First-principles data

When a sheet of W2S3Te (C2/m) (2 layers) is calculated with HSE12s, the electron affinity (EA) is 3.29 eV.
When a neutral Al-on-Ga antisite (Al_Ga) (site 2 of 2) in AlGa6Sb7 (R3, #146) (28-atom cell) is calculated with DFT-HSE06, the computed widest band gap in the vicinity of the Fermi level is 1.028 eV and the computed HOMO-LUMO gap is 1.028 eV.
When Co2MoTi3SiGe2 (Pm, #6) is calculated with SevenNet-0 (machine-learned potential) (remark: doubtful: the cell and its end members may not have kept one structure), the energy of mixing ΔE_mix (reference states: Ti3MoCo2Si3 and Ti3MoCo2Ge3, both in space group Amm2) is -1.425 meV/atom.
We ran DFT-r2SCAN on a (101)-oriented film of AgSc4Mg (about 13 Å thick) and found that its vacuum work function is 3.16 eV.
We ran DFT-PBEsol on a substitutional Ta impurity at the Nb site (Ta_Nb) (site 1 of 2) in NbC (P6_3/mmc, #194) (1 in 24) and found that its ΔE_sub is -0.02 eV.
When a (010)-oriented film of PbInBa2P (about 10 Å thick (on the ordered crystal's own axes)) is calculated with DFT-PBEsol, the unit cell dimension a is 8.031 Å, the cell length b is 9.777 Å, the average nearest-neighbour interatomic distance is 2.822 Å and the geometric thickness (center to center of the outermost atoms) is 7.607 Å.
When β-GaS (P6_3/mmc, #194) is calculated with DFT-HSE06, the computed widest band gap in the vicinity of the Fermi level is 2.392 eV and the computed HOMO-LUMO gap is 2.392 eV. When GaS (P63/mmc) is measured, the band gap is 2.5 eV.
We ran DFT-PBEsol on a substitutional Ge impurity at the Ga site (Ge_Ga) in GaSc3CN (P-3m1, #164) (1 in 6) and found that its density of states N(E) averaged over approximately EF ± 0.4 eV is 0.549 states/eV per atom.
When a substitutional Ta impurity at the Ti site (Ta_Ti) in TiSi2 (C2/c, #15) (1 in 10) is calculated with HSE03, the density of states N(E) averaged over approximately EF ± 0.4 eV is 0.248 states/eV per atom.
When a neutral Si-on-Co antisite in ThCr2Si2-type LaCo2Si2 (I4/mmm) (25-atom cell, from the pure elements) is calculated with DFT-PBEsol, the formation energy E_f is 0.77 eV.
When Pb6STeSe4 (Cm, #8) is calculated with DFT-HSE06, the volume per atom is 29.7 Å³/atom.
We ran PET-OMAD-S (machine-learned potential) on a substitutional Al impurity at the Si site (Al_Si) (next to 3 Co and 1 Ni) in NiCoTaSi3 (R3m, #160) (1 in 12) and found that its ΔE_sub is 0.58 eV.